[r2SCAN] monoclinic TaHf7C5 in No. 8 (remark: doubtful: it includes the strain energy of another functional's geometry): excess enthalpy over a mechanical mixture of R-3m Hf8C5 and R-3m Ta8C5 = -9.424 meV/atom